Relaxed structures from a DFT study of an adlayer of BH on Rh(100)

They can include metastable forms and reference structures, such as a clean host or a free molecule. Learned potentials proposed many of the starting structures, and made any amorphous part.

A slab (B25H25Rh80), relaxed in rev-vdW-DF2 with the first 48 atoms held:
130
Lattice="10.7803 0 0 0 10.7803 0 0 0 25" pbc="T T F"
Rh 0 0 6
Rh 2.695 0 6
Rh 5.39 0 6
Rh 8.085 0 6
Rh 0 2.695 6
Rh 2.695 2.695 6
Rh 5.39 2.695 6
Rh 8.085 2.695 6
Rh 0 5.39 6
Rh 2.695 5.39 6
Rh 5.39 5.39 6
Rh 8.085 5.39 6
Rh 0 8.085 6
Rh 2.695 8.085 6
Rh 5.39 8.085 6
Rh 8.085 8.085 6
Rh 1.347 1.347 7.906
Rh 4.043 1.347 7.906
Rh 6.738 1.347 7.906
Rh 9.433 1.347 7.906
Rh 1.347 4.043 7.906
Rh 4.043 4.043 7.906
Rh 6.738 4.043 7.906
Rh 9.433 4.043 7.906
Rh 1.347 6.738 7.906
Rh 4.043 6.738 7.906
Rh 6.738 6.738 7.906
Rh 9.433 6.738 7.906
Rh 1.347 9.433 7.906
Rh 4.043 9.433 7.906
Rh 6.738 9.433 7.906
Rh 9.433 9.433 7.906
Rh 0 0 9.811
Rh 2.695 0 9.811
Rh 5.39 0 9.811
Rh 8.085 0 9.811
Rh 0 2.695 9.811
Rh 2.695 2.695 9.811
Rh 5.39 2.695 9.811
Rh 8.085 2.695 9.811
Rh 0 5.39 9.811
Rh 2.695 5.39 9.811
Rh 5.39 5.39 9.811
Rh 8.085 5.39 9.811
Rh 0 8.085 9.811
Rh 2.695 8.085 9.811
Rh 5.39 8.085 9.811
Rh 8.085 8.085 9.811
Rh 1.341 1.346 11.658
Rh 4.074 1.341 11.692
Rh 6.705 1.335 11.691
Rh 9.439 1.349 11.656
Rh 4.042 4.033 11.67
Rh 6.727 4.015 11.69
Rh 1.332 4.076 11.673
Rh 9.425 4.066 11.685
Rh 1.365 6.744 11.698
Rh 4.03 6.745 11.719
Rh 6.751 6.726 11.719
Rh 9.418 6.731 11.699
Rh 1.358 9.449 11.679
Rh 4.071 9.434 11.732
Rh 6.724 9.416 11.708
Rh 9.444 9.436 11.662
Rh 8.121 0.003 13.638
Rh 2.676 2.688 13.625
Rh 2.707 0.06 13.704
Rh 8.051 2.631 13.688
Rh 10.763 2.726 13.681
Rh 5.384 5.289 13.694
Rh 0.013 8.143 13.667
Rh 0.015 0.008 13.891
Rh 2.68 5.419 13.861
Rh 8.067 5.359 13.913
Rh 10.765 5.351 13.864
Rh 8.097 8.03 13.852
Rh 2.707 8.086 13.902
Rh 5.394 8.136 13.884
Rh 5.425 0.017 14.072
Rh 5.35 2.655 14.06
B 1.331 1.437 14.716
B 9.448 1.409 14.715
B 1.401 3.944 14.721
B 3.952 4.037 14.744
B 4.173 6.672 14.723
B 6.605 6.662 14.724
B 1.23 6.795 14.721
B 9.542 6.78 14.72
B 9.395 9.428 14.697
B 1.407 9.459 14.735
B 9.358 3.909 14.751
B 6.784 3.967 14.807
B 3.937 9.535 14.827
B 6.889 9.475 14.764
B 6.939 1.277 14.872
B 3.839 1.393 14.874
B 0.002 0.786 15.874
B 8.101 4.618 15.924
B 2.647 4.686 15.865
B 10.774 6.103 15.879
B 5.394 7.373 15.896
B 2.657 8.807 15.927
B 8.156 8.751 15.871
H 9.693 1.536 16.076
H 1.075 1.563 16.076
H 1.626 3.843 16.062
H 9.142 3.796 16.103
H 3.686 3.944 16.095
H 4.37 6.57 16.084
H 6.413 6.565 16.085
H 1.013 6.906 16.073
H 9.758 6.905 16.072
H 9.204 9.525 16.058
H 1.597 9.567 16.103
H 7.163 9.555 16.106
B 5.902 0.685 16.23
H 7.148 1.214 16.173
H 3.632 1.465 16.175
B 4.88 1.987 16.227
H 7.049 3.852 16.162
H 3.666 9.629 16.171
H 0.008 0.055 16.831
H 2.598 5.427 16.808
H 10.773 5.364 16.822
H 8.155 8.004 16.811
H 5.398 8.112 16.841
H 8.149 5.369 16.858
H 2.656 8.047 16.856
H 4.761 2.851 17.056
H 6.029 10.608 17.066

A slab (B25H25Rh80), relaxed in rev-vdW-DF2 with the first 48 atoms held:
130
Lattice="10.7803 0 0 0 10.7803 0 0 0 25" pbc="T T F"
Rh 0 0 6
Rh 2.695 0 6
Rh 5.39 0 6
Rh 8.085 0 6
Rh 0 2.695 6
Rh 2.695 2.695 6
Rh 5.39 2.695 6
Rh 8.085 2.695 6
Rh 0 5.39 6
Rh 2.695 5.39 6
Rh 5.39 5.39 6
Rh 8.085 5.39 6
Rh 0 8.085 6
Rh 2.695 8.085 6
Rh 5.39 8.085 6
Rh 8.085 8.085 6
Rh 1.347 1.347 7.906
Rh 4.043 1.347 7.906
Rh 6.738 1.347 7.906
Rh 9.433 1.347 7.906
Rh 1.347 4.043 7.906
Rh 4.043 4.043 7.906
Rh 6.738 4.043 7.906
Rh 9.433 4.043 7.906
Rh 1.347 6.738 7.906
Rh 4.043 6.738 7.906
Rh 6.738 6.738 7.906
Rh 9.433 6.738 7.906
Rh 1.347 9.433 7.906
Rh 4.043 9.433 7.906
Rh 6.738 9.433 7.906
Rh 9.433 9.433 7.906
Rh 0 0 9.811
Rh 2.695 0 9.811
Rh 5.39 0 9.811
Rh 8.085 0 9.811
Rh 0 2.695 9.811
Rh 2.695 2.695 9.811
Rh 5.39 2.695 9.811
Rh 8.085 2.695 9.811
Rh 0 5.39 9.811
Rh 2.695 5.39 9.811
Rh 5.39 5.39 9.811
Rh 8.085 5.39 9.811
Rh 0 8.085 9.811
Rh 2.695 8.085 9.811
Rh 5.39 8.085 9.811
Rh 8.085 8.085 9.811
Rh 1.349 1.34 11.613
Rh 4.079 1.323 11.667
Rh 6.733 1.346 11.719
Rh 9.418 1.338 11.669
Rh 4.047 4.05 11.668
Rh 6.753 4.023 11.696
Rh 1.335 4.089 11.667
Rh 9.418 4.083 11.713
Rh 1.353 6.74 11.71
Rh 6.731 6.74 11.711
Rh 9.4 6.749 11.745
Rh 4.021 6.755 11.71
Rh 1.365 9.423 11.675
Rh 4.076 9.408 11.738
Rh 6.745 9.429 11.721
Rh 9.422 9.426 11.675
Rh 2.699 0.034 13.624
Rh 0.055 2.681 13.577
Rh 2.648 2.67 13.555
Rh 0.038 0.038 13.7
Rh 5.393 5.331 13.669
Rh 0.004 8.174 13.669
Rh 8.148 10.765 13.736
Rh 5.381 2.643 13.844
Rh 8.111 2.68 13.849
Rh 2.65 5.322 13.824
Rh 5.349 8.057 13.818
Rh 10.758 5.36 13.911
Rh 8.106 8.146 13.872
Rh 8.046 5.421 13.966
Rh 5.413 10.713 14.03
Rh 2.632 8.045 14.084
B 6.807 1.306 14.738
B 9.536 1.346 14.682
B 3.907 1.389 14.7
B 9.534 3.906 14.736
B 3.966 3.955 14.658
B 6.703 4.024 14.727
B 4.17 6.597 14.675
B 9.482 6.843 14.708
B 1.333 9.585 14.744
B 1.36 1.37 14.8
B 3.893 9.531 14.826
B 1.368 3.855 14.854
B 1.112 6.811 14.88
B 9.552 9.524 14.904
B 6.635 6.675 15.133
B 6.839 9.487 15.189
B 2.83 6.321 15.663
B 4.54 2.688 15.842
B 8.934 2.609 15.866
B 10.605 6.133 15.936
B 7.493 8.025 15.917
B 5.867 8.127 15.871
H 1.383 1.386 16.012
H 9.725 1.569 16.03
H 3.707 1.673 16.033
H 3.771 3.741 16.01
B 7.266 5.162 16.015
H 4.09 6.552 15.992
B 2.577 9.024 16.007
B 6.228 0.208 16.054
H 6.925 1.304 16.078
H 9.744 3.616 16.069
H 1.385 3.782 16.057
H 6.583 4.048 16.059
H 9.601 6.943 16.065
H 9.625 9.54 16.108
H 1.517 9.816 16.089
H 0.74 7.027 16.177
H 3.627 9.798 16.158
H 6.292 5.866 16.369
H 7.205 10.255 16.378
H 8.208 2.6 16.819
H 5.255 2.686 16.803
H 2.491 6.04 16.777
H 5.152 8.149 16.84
H 8.064 5.089 16.905
H 10.585 5.417 16.894
H 8.154 7.967 16.918
H 5.46 0.285 16.972
H 2.539 8.394 17.026

A slab (B25H25Rh80), relaxed in rev-vdW-DF2 with the first 48 atoms held:
130
Lattice="10.7803 0 0 0 10.7803 0 0 0 25" pbc="T T F"
Rh 0 0 6
Rh 2.695 0 6
Rh 5.39 0 6
Rh 8.085 0 6
Rh 0 2.695 6
Rh 2.695 2.695 6
Rh 5.39 2.695 6
Rh 8.085 2.695 6
Rh 0 5.39 6
Rh 2.695 5.39 6
Rh 5.39 5.39 6
Rh 8.085 5.39 6
Rh 0 8.085 6
Rh 2.695 8.085 6
Rh 5.39 8.085 6
Rh 8.085 8.085 6
Rh 1.347 1.347 7.906
Rh 4.043 1.347 7.906
Rh 6.738 1.347 7.906
Rh 9.433 1.347 7.906
Rh 1.347 4.043 7.906
Rh 4.043 4.043 7.906
Rh 6.738 4.043 7.906
Rh 9.433 4.043 7.906
Rh 1.347 6.738 7.906
Rh 4.043 6.738 7.906
Rh 6.738 6.738 7.906
Rh 9.433 6.738 7.906
Rh 1.347 9.433 7.906
Rh 4.043 9.433 7.906
Rh 6.738 9.433 7.906
Rh 9.433 9.433 7.906
Rh 0 0 9.811
Rh 2.695 0 9.811
Rh 5.39 0 9.811
Rh 8.085 0 9.811
Rh 0 2.695 9.811
Rh 2.695 2.695 9.811
Rh 5.39 2.695 9.811
Rh 8.085 2.695 9.811
Rh 0 5.39 9.811
Rh 2.695 5.39 9.811
Rh 5.39 5.39 9.811
Rh 8.085 5.39 9.811
Rh 0 8.085 9.811
Rh 2.695 8.085 9.811
Rh 5.39 8.085 9.811
Rh 8.085 8.085 9.811
Rh 1.337 1.33 11.647
Rh 4.074 1.316 11.697
Rh 9.412 1.334 11.684
Rh 4.044 4.048 11.671
Rh 6.746 4.016 11.702
Rh 1.339 4.087 11.665
Rh 9.418 4.066 11.71
Rh 1.362 6.728 11.66
Rh 6.731 6.736 11.687
Rh 9.411 6.723 11.694
Rh 4.034 6.756 11.69
Rh 6.737 9.449 11.721
Rh 1.373 9.453 11.684
Rh 9.416 9.451 11.677
Rh 6.746 1.338 11.753
Rh 4.067 9.425 11.757
Rh 0.048 2.695 13.581
Rh 2.639 2.687 13.562
Rh 0.062 8.106 13.55
Rh 2.676 0.012 13.748
Rh 5.374 5.357 13.663
Rh 8.081 8.066 13.73
Rh 0.048 0.034 13.829
Rh 2.658 5.362 13.819
Rh 5.372 8.089 13.785
Rh 5.354 2.668 13.865
Rh 8.094 2.656 13.891
Rh 0.017 5.386 13.872
Rh 8.041 5.401 13.908
Rh 2.67 8.106 13.867
Rh 8.098 10.73 13.914
Rh 5.357 10.738 14.055
B 4.125 6.7 14.604
B 9.481 6.816 14.627
B 9.534 9.274 14.574
B 3.95 4.003 14.667
B 6.69 4.047 14.722
B 9.502 3.986 14.678
B 6.728 1.336 14.813
B 3.871 1.417 14.75
B 9.615 1.471 14.82
B 1.367 3.895 14.848
B 1.408 1.401 14.857
B 1.202 6.888 14.865
B 1.356 9.476 14.906
B 3.831 9.498 15.003
B 6.691 6.75 15.073
B 6.769 9.621 15.291
B 2.805 6.505 15.64
B 9.446 10.59 15.621
B 5.917 8.147 15.836
B 7.551 8.125 15.81
B 4.503 2.755 15.864
B 8.943 2.771 15.897
B 10.638 6.203 15.876
H 4.055 6.752 15.923
H 9.688 9.307 15.871
H 3.733 3.807 16.012
H 9.694 3.822 16.023
B 7.269 5.227 15.968
H 9.588 6.957 15.976
B 6.035 0.281 16.115
H 6.806 1.35 16.147
H 1.392 1.472 16.062
H 3.674 1.748 16.076
H 9.887 1.924 16.101
H 1.377 3.833 16.051
H 6.568 4.129 16.057
H 0.715 7.136 16.134
H 1.254 9.417 16.107
H 3.748 9.464 16.195
H 6.311 5.962 16.298
H 6.946 10.284 16.53
H 9.348 0.057 16.793
H 5.221 2.784 16.822
H 10.613 5.492 16.839
H 2.54 6.265 16.79
H 5.261 8.095 16.841
H 8.249 8.078 16.791
H 8.237 2.734 16.864
H 8.066 5.182 16.861
H 5.239 0.41 16.995

A slab (B27H27Rh80), relaxed in rev-vdW-DF2 with the first 48 atoms held:
134
Lattice="10.7803 0 0 0 10.7803 0 0 0 25" pbc="T T F"
Rh 0 0 6
Rh 2.695 0 6
Rh 5.39 0 6
Rh 8.085 0 6
Rh 0 2.695 6
Rh 2.695 2.695 6
Rh 5.39 2.695 6
Rh 8.085 2.695 6
Rh 0 5.39 6
Rh 2.695 5.39 6
Rh 5.39 5.39 6
Rh 8.085 5.39 6
Rh 0 8.085 6
Rh 2.695 8.085 6
Rh 5.39 8.085 6
Rh 8.085 8.085 6
Rh 1.347 1.347 7.906
Rh 4.043 1.347 7.906
Rh 6.738 1.347 7.906
Rh 9.433 1.347 7.906
Rh 1.347 4.043 7.906
Rh 4.043 4.043 7.906
Rh 6.738 4.043 7.906
Rh 9.433 4.043 7.906
Rh 1.347 6.738 7.906
Rh 4.043 6.738 7.906
Rh 6.738 6.738 7.906
Rh 9.433 6.738 7.906
Rh 1.347 9.433 7.906
Rh 4.043 9.433 7.906
Rh 6.738 9.433 7.906
Rh 9.433 9.433 7.906
Rh 0 0 9.811
Rh 2.695 0 9.811
Rh 5.39 0 9.811
Rh 8.085 0 9.811
Rh 0 2.695 9.811
Rh 2.695 2.695 9.811
Rh 5.39 2.695 9.811
Rh 8.085 2.695 9.811
Rh 0 5.39 9.811
Rh 2.695 5.39 9.811
Rh 5.39 5.39 9.811
Rh 8.085 5.39 9.811
Rh 0 8.085 9.811
Rh 2.695 8.085 9.811
Rh 5.39 8.085 9.811
Rh 8.085 8.085 9.811
Rh 1.321 1.335 11.661
Rh 4.078 1.34 11.673
Rh 6.702 1.344 11.673
Rh 9.459 1.365 11.662
Rh 1.298 4.039 11.685
Rh 4.04 4.047 11.694
Rh 6.683 4.063 11.714
Rh 9.42 4.057 11.691
Rh 1.366 6.727 11.69
Rh 4.047 6.733 11.733
Rh 6.735 6.74 11.734
Rh 9.417 6.74 11.695
Rh 1.377 9.437 11.659
Rh 4.101 9.406 11.719
Rh 6.739 9.422 11.699
Rh 9.463 9.45 11.658
Rh 8.151 0.042 13.598
Rh 2.641 2.635 13.587
Rh 7.997 2.687 13.612
Rh 0.054 8.163 13.639
Rh 2.778 10.763 13.622
Rh 2.612 5.348 13.815
Rh 10.727 5.33 13.82
Rh 8.175 8.12 13.825
Rh 0.095 0.033 13.94
Rh 5.341 5.368 13.949
Rh 8.03 5.426 13.873
Rh 2.739 8.037 13.877
Rh 5.315 2.675 14.007
Rh 10.69 2.656 13.95
Rh 5.443 8.102 13.97
Rh 5.466 10.779 14.024
B 1.355 3.898 14.707
B 9.27 3.985 14.727
B 1.209 6.769 14.683
B 9.561 6.799 14.678
B 1.449 9.429 14.714
B 9.479 9.525 14.689
B 1.549 1.306 14.771
B 6.915 1.325 14.799
B 3.867 1.351 14.797
B 9.241 1.376 14.775
B 3.875 3.988 14.755
B 6.765 3.98 14.794
B 3.987 6.654 14.826
B 6.79 6.801 14.843
B 4 9.48 14.814
B 6.923 9.482 14.781
B 10.753 6.082 15.842
B 2.524 4.582 15.852
B 8.043 4.672 15.89
B 2.698 8.777 15.893
B 8.306 8.885 15.863
H 1.543 3.73 16.032
H 1.002 6.871 16.037
H 9.757 6.904 16.032
H 9.306 9.71 16.024
B 0.525 0.715 16.125
H 1.729 1.284 16.084
H 7.126 1.286 16.106
H 3.66 1.4 16.106
H 9.053 1.409 16.087
B 10.257 1.984 16.13
H 3.561 3.841 16.083
H 7.025 3.862 16.127
H 9.055 3.877 16.066
B 4.969 6.041 16.145
H 3.741 6.51 16.097
H 7.071 6.978 16.105
H 1.658 9.532 16.064
H 3.708 9.6 16.143
H 7.277 9.636 16.106
B 5.923 0.704 16.176
B 4.866 1.976 16.17
B 5.841 7.438 16.166
H 2.415 5.298 16.8
H 10.732 5.341 16.782
H 8.415 8.167 16.815
H 8.076 5.387 16.851
H 2.677 8.052 16.851
H 4.716 2.821 17.012
H 10.132 2.82 16.985
H 4.919 5.163 16.958
H 5.896 8.301 16.992
H 6.079 10.648 17.026
H 0.651 10.653 16.974

A slab (B27H27Rh80), relaxed in rev-vdW-DF2 with the first 48 atoms held:
134
Lattice="10.7803 0 0 0 10.7803 0 0 0 25" pbc="T T F"
Rh 0 0 6
Rh 2.695 0 6
Rh 5.39 0 6
Rh 8.085 0 6
Rh 0 2.695 6
Rh 2.695 2.695 6
Rh 5.39 2.695 6
Rh 8.085 2.695 6
Rh 0 5.39 6
Rh 2.695 5.39 6
Rh 5.39 5.39 6
Rh 8.085 5.39 6
Rh 0 8.085 6
Rh 2.695 8.085 6
Rh 5.39 8.085 6
Rh 8.085 8.085 6
Rh 1.347 1.347 7.906
Rh 4.043 1.347 7.906
Rh 6.738 1.347 7.906
Rh 9.433 1.347 7.906
Rh 1.347 4.043 7.906
Rh 4.043 4.043 7.906
Rh 6.738 4.043 7.906
Rh 9.433 4.043 7.906
Rh 1.347 6.738 7.906
Rh 4.043 6.738 7.906
Rh 6.738 6.738 7.906
Rh 9.433 6.738 7.906
Rh 1.347 9.433 7.906
Rh 4.043 9.433 7.906
Rh 6.738 9.433 7.906
Rh 9.433 9.433 7.906
Rh 0 0 9.811
Rh 2.695 0 9.811
Rh 5.39 0 9.811
Rh 8.085 0 9.811
Rh 0 2.695 9.811
Rh 2.695 2.695 9.811
Rh 5.39 2.695 9.811
Rh 8.085 2.695 9.811
Rh 0 5.39 9.811
Rh 2.695 5.39 9.811
Rh 5.39 5.39 9.811
Rh 8.085 5.39 9.811
Rh 0 8.085 9.811
Rh 2.695 8.085 9.811
Rh 5.39 8.085 9.811
Rh 8.085 8.085 9.811
Rh 1.338 1.325 11.63
Rh 4.091 1.337 11.654
Rh 6.76 1.34 11.728
Rh 9.426 1.325 11.68
Rh 6.747 4.026 11.71
Rh 1.352 4.103 11.674
Rh 4.049 4.068 11.668
Rh 9.421 4.057 11.706
Rh 1.367 6.743 11.704
Rh 6.706 6.735 11.701
Rh 9.39 6.714 11.704
Rh 4.01 6.754 11.723
Rh 1.355 9.436 11.676
Rh 4.068 9.409 11.741
Rh 6.736 9.435 11.715
Rh 9.414 9.449 11.674
Rh 2.657 2.689 13.527
Rh 10.736 8.093 13.533
Rh 2.738 0.062 13.6
Rh 0.067 2.673 13.565
Rh 5.347 5.367 13.727
Rh 5.413 2.654 13.813
Rh 0.019 5.349 13.847
Rh 7.996 8.059 13.78
Rh 8.14 10.758 13.843
Rh 0.093 0.015 13.923
Rh 8.131 2.671 13.883
Rh 8.023 5.4 13.926
Rh 5.258 8.044 13.878
Rh 2.671 5.337 13.953
Rh 5.441 10.729 13.981
Rh 2.491 8.124 14.195
B 3.944 1.392 14.646
B 3.985 3.899 14.649
B 9.48 6.776 14.611
B 9.455 9.289 14.553
B 6.695 4.032 14.727
B 9.52 3.997 14.681
B 6.783 1.335 14.781
B 1.455 1.442 14.828
B 9.63 1.484 14.815
B 4.028 6.66 14.805
B 3.952 9.518 14.77
B 1.326 3.835 14.851
B 1.574 9.847 14.985
B 6.614 6.667 15.136
B 6.777 9.486 15.19
B 1.524 6.495 15.298
B 0.677 7.951 15.493
B 9.45 10.596 15.609
B 4.577 2.641 15.813
B 10.668 6.208 15.835
B 8.972 2.775 15.898
B 7.509 8.025 15.859
B 5.884 8.104 15.907
H 9.533 9.309 15.861
H 1.516 1.504 16.035
H 3.752 1.627 15.982
H 3.764 3.607 15.979
H 9.721 3.828 16.028
B 7.265 5.173 16.004
H 9.562 6.88 15.964
B 6.149 0.218 16.051
H 6.889 1.301 16.111
H 9.92 1.932 16.094
H 1.304 3.748 16.053
H 6.587 4.059 16.064
B 3.037 5.785 16.054
B 2.801 9.139 16.115
H 3.903 9.816 16.108
H 3.986 6.672 16.162
H 1.931 10.12 16.279
H 6.293 5.869 16.37
H 7.064 10.238 16.437
H 0.395 8.539 16.505
H 2.087 6.448 16.576
H 9.33 0.073 16.779
H 5.277 2.656 16.784
H 8.225 7.992 16.829
H 5.345 0.318 16.935
H 8.265 2.726 16.864
H 3.29 5 16.919
H 8.076 5.126 16.884
H 10.621 5.604 16.878
H 5.23 8.139 16.916
H 2.788 8.523 17.14

A slab (B27H27Rh80), relaxed in rev-vdW-DF2 with the first 48 atoms held:
134
Lattice="10.7803 0 0 0 10.7803 0 0 0 25" pbc="T T F"
Rh 0 0 6
Rh 2.695 0 6
Rh 5.39 0 6
Rh 8.085 0 6
Rh 0 2.695 6
Rh 2.695 2.695 6
Rh 5.39 2.695 6
Rh 8.085 2.695 6
Rh 0 5.39 6
Rh 2.695 5.39 6
Rh 5.39 5.39 6
Rh 8.085 5.39 6
Rh 0 8.085 6
Rh 2.695 8.085 6
Rh 5.39 8.085 6
Rh 8.085 8.085 6
Rh 1.347 1.347 7.906
Rh 4.043 1.347 7.906
Rh 6.738 1.347 7.906
Rh 9.433 1.347 7.906
Rh 1.347 4.043 7.906
Rh 4.043 4.043 7.906
Rh 6.738 4.043 7.906
Rh 9.433 4.043 7.906
Rh 1.347 6.738 7.906
Rh 4.043 6.738 7.906
Rh 6.738 6.738 7.906
Rh 9.433 6.738 7.906
Rh 1.347 9.433 7.906
Rh 4.043 9.433 7.906
Rh 6.738 9.433 7.906
Rh 9.433 9.433 7.906
Rh 0 0 9.811
Rh 2.695 0 9.811
Rh 5.39 0 9.811
Rh 8.085 0 9.811
Rh 0 2.695 9.811
Rh 2.695 2.695 9.811
Rh 5.39 2.695 9.811
Rh 8.085 2.695 9.811
Rh 0 5.39 9.811
Rh 2.695 5.39 9.811
Rh 5.39 5.39 9.811
Rh 8.085 5.39 9.811
Rh 0 8.085 9.811
Rh 2.695 8.085 9.811
Rh 5.39 8.085 9.811
Rh 8.085 8.085 9.811
Rh 9.42 1.322 11.646
Rh 1.367 1.315 11.66
Rh 4.05 1.331 11.708
Rh 6.73 1.342 11.698
Rh 4.025 4.041 11.686
Rh 6.74 4.032 11.68
Rh 1.358 4.085 11.672
Rh 9.408 4.082 11.672
Rh 1.383 6.733 11.695
Rh 6.723 6.748 11.696
Rh 9.399 6.732 11.704
Rh 4.017 6.769 11.714
Rh 1.389 9.433 11.703
Rh 6.735 9.427 11.704
Rh 9.43 9.436 11.66
Rh 4.06 9.427 11.77
Rh 10.769 2.683 13.48
Rh 10.771 8.065 13.514
Rh 5.366 5.375 13.655
Rh 8.137 10.758 13.712
Rh 2.655 2.701 13.777
Rh 5.396 2.667 13.793
Rh 8.078 2.692 13.791
Rh 8.081 8.127 13.827
Rh 0.028 10.766 13.818
Rh 2.713 10.776 13.815
Rh 2.648 5.405 13.889
Rh 8.027 5.432 13.913
Rh 10.742 5.365 13.896
Rh 5.332 8.058 13.867
Rh 5.46 10.72 13.989
Rh 2.568 8.132 14.352
B 9.486 1.377 14.61
B 6.814 1.323 14.707
B 1.31 1.381 14.655
B 4.031 1.364 14.747
B 9.475 3.929 14.663
B 1.26 3.951 14.676
B 4.069 4.041 14.699
B 6.69 4.062 14.684
B 9.455 6.829 14.662
B 9.534 9.372 14.676
B 4.16 6.625 14.757
B 1.056 6.854 14.895
B 4.051 9.505 14.899
B 6.68 6.718 15.119
B 6.864 9.51 15.18
B 1.477 9.68 15.395
B 8.892 2.638 15.805
B 1.78 2.68 15.825
B 4.753 2.719 15.801
B 2.821 6.396 15.758
B 10.561 6.147 15.924
B 5.939 8.133 15.903
B 7.559 8.063 15.896
B 10.707 10.021 15.902
B 6.279 0.228 16.037
H 6.965 1.323 16.043
H 9.668 1.609 15.969
H 1.008 1.651 15.99
H 9.694 3.647 15.998
H 0.983 3.695 16.001
H 4.052 3.854 16.026
H 6.597 4.086 16.02
B 7.275 5.192 15.977
H 9.537 6.926 16.023
H 9.788 9.106 15.986
H 4.002 1.621 16.055
H 4.114 6.516 16.073
H 0.659 7.061 16.191
H 4.058 9.759 16.221
H 6.308 5.892 16.345
B 2.945 9.088 16.28
H 7.26 10.296 16.369
H 2.185 10.086 16.539
H 8.181 2.639 16.77
H 2.468 2.7 16.804
H 5.455 2.718 16.773
H 10.41 10.75 16.824
H 8.077 5.109 16.864
H 10.527 5.431 16.885
H 2.452 6.103 16.859
H 8.238 8.047 16.89
H 5.296 8.114 16.916
H 5.517 0.309 16.961
H 3.028 8.441 17.286

A slab (B27H27Rh80), relaxed in rev-vdW-DF2 with the first 48 atoms held:
134
Lattice="10.7803 0 0 0 10.7803 0 0 0 25" pbc="T T F"
Rh 0 0 6
Rh 2.695 0 6
Rh 5.39 0 6
Rh 8.085 0 6
Rh 0 2.695 6
Rh 2.695 2.695 6
Rh 5.39 2.695 6
Rh 8.085 2.695 6
Rh 0 5.39 6
Rh 2.695 5.39 6
Rh 5.39 5.39 6
Rh 8.085 5.39 6
Rh 0 8.085 6
Rh 2.695 8.085 6
Rh 5.39 8.085 6
Rh 8.085 8.085 6
Rh 1.347 1.347 7.906
Rh 4.043 1.347 7.906
Rh 6.738 1.347 7.906
Rh 9.433 1.347 7.906
Rh 1.347 4.043 7.906
Rh 4.043 4.043 7.906
Rh 6.738 4.043 7.906
Rh 9.433 4.043 7.906
Rh 1.347 6.738 7.906
Rh 4.043 6.738 7.906
Rh 6.738 6.738 7.906
Rh 9.433 6.738 7.906
Rh 1.347 9.433 7.906
Rh 4.043 9.433 7.906
Rh 6.738 9.433 7.906
Rh 9.433 9.433 7.906
Rh 0 0 9.811
Rh 2.695 0 9.811
Rh 5.39 0 9.811
Rh 8.085 0 9.811
Rh 0 2.695 9.811
Rh 2.695 2.695 9.811
Rh 5.39 2.695 9.811
Rh 8.085 2.695 9.811
Rh 0 5.39 9.811
Rh 2.695 5.39 9.811
Rh 5.39 5.39 9.811
Rh 8.085 5.39 9.811
Rh 0 8.085 9.811
Rh 2.695 8.085 9.811
Rh 5.39 8.085 9.811
Rh 8.085 8.085 9.811
Rh 1.313 4.028 11.645
Rh 1.31 1.328 11.651
Rh 4.071 1.345 11.659
Rh 6.709 1.364 11.696
Rh 9.446 1.383 11.693
Rh 9.387 4.029 11.679
Rh 4.04 4.051 11.685
Rh 6.703 4.059 11.737
Rh 4.055 6.739 11.72
Rh 6.746 6.732 11.748
Rh 9.415 6.747 11.686
Rh 1.382 6.753 11.675
Rh 1.358 9.422 11.681
Rh 4.103 9.411 11.718
Rh 6.743 9.422 11.697
Rh 9.478 9.44 11.688
Rh 10.766 5.375 13.545
Rh 2.768 0.003 13.6
Rh 8.135 0.051 13.593
Rh 2.592 2.652 13.566
Rh 7.976 2.716 13.802
Rh 2.61 5.364 13.802
Rh 8.171 8.086 13.826
Rh 0.056 8.158 13.814
Rh 0.08 0.057 13.94
Rh 5.25 2.65 13.932
Rh 5.326 5.39 13.902
Rh 2.764 8.057 13.858
Rh 10.636 2.714 13.971
Rh 8.126 5.36 13.967
Rh 5.473 8.077 13.993
Rh 5.456 10.761 13.991
B 1.302 3.953 14.662
B 3.846 3.981 14.727
B 1.244 6.702 14.662
B 9.576 6.702 14.705
B 1.506 9.493 14.716
B 9.423 9.566 14.694
B 6.862 1.291 14.818
B 1.512 1.351 14.76
B 3.83 1.357 14.767
B 9.252 1.352 14.808
B 6.577 4.024 14.751
B 3.984 6.668 14.822
B 4.02 9.482 14.792
B 6.921 9.47 14.763
B 6.845 6.725 14.868
B 9.808 4.421 15.117
B 7.968 3.872 15.645
B 2.483 4.591 15.833
B 0.049 7.404 15.831
B 2.739 8.8 15.879
B 8.27 8.878 15.856
H 1.483 3.777 16
H 6.696 4.043 16.046
H 1.04 6.566 16.005
H 9.8 6.619 16.048
H 9.254 9.73 16.021
B 0.546 0.707 16.121
H 7.096 1.202 16.122
H 1.732 1.306 16.067
H 9.068 1.334 16.109
H 3.644 1.394 16.078
B 4.848 1.967 16.122
H 3.504 3.822 16.053
B 4.95 6.011 16.131
H 3.737 6.518 16.09
H 7.1 6.843 16.143
H 1.726 9.592 16.054
H 3.75 9.614 16.123
H 7.234 9.622 16.09
B 5.877 0.672 16.169
B 10.255 1.955 16.151
B 5.88 7.366 16.183
H 10.144 4.649 16.25
H 8.297 3.576 16.754
H 2.396 5.302 16.791
H 0.085 8.136 16.776
H 2.707 8.082 16.839
H 8.387 8.172 16.81
H 4.866 5.117 16.924
H 4.716 2.824 16.955
H 10.105 2.763 17.017
H 5.938 8.226 17.012
H 5.98 10.612 17.021
H 0.691 10.656 16.977
